{"compound": "As1 Cs1 F4 O1", "space_group": "P2₁/c, #14", "method": "DFT-r2SCAN", "pressure coefficient of the band gap dE_g/dP [meV/GPa]": 50.6, "calculated volumetric deformation potential of the energy gap [eV]": -0.91, "calculated direct band gap deformation potential ∂E_g,dir/∂ln V [eV]": -1.34, "bulk modulus of elasticity [GPa]": 18.0}